DFT results

According to DFT (PBEsol), BaY4In5 (#123) has a bulk modulus of 53 GPa.